Calculated properties

PBEsol+SOC run on Ce2Br5 (space group P2_1/m), (001)-oriented surface, thickness t = 13.4 Å finished: surface energy = 0.13 J/m2
GGA-PBEsol run on Y6SbTe3S2 (space group C2/m), (010) surface, 6.2 Å film finished: surface energy = 1.02 J/m2
HSE run on ordered Ga0.4Al0.6P (space group R3m), (11-20)-oriented surface, thickness t = 7.7 Å finished: surface energy = 0.93 J/m2
CHGNet 0.3.0 (machine-learned potential) run on Tm (space group Fm-3m), (001) surface, 7.5 Å film finished: surface energy = 0.77 J/m2
r²SCAN run on RuCuZn2 (space group Fm-3m), (110)-oriented surface, thickness t = 8.3 Å finished: surface energy = 1.61 J/m2
r2SCAN+D4 run on Ag2AsSe3 (space group Imm2), (010)-oriented surface, thickness t = 18.0 Å finished: surface energy = 0.35 J/m2
HSE run on ZrSnO4 (space group C2/c), (010)-oriented surface, thickness t = 10.6 Å finished: surface energy = 0.72 J/m2
DFT-LDA run on TaNbSn (space group I4mm), (100)-oriented surface, thickness t = 7.0 Å (remark: doubtful: it includes the strain energy of another functional's geometry) finished: surface energy = 2.42 J/m2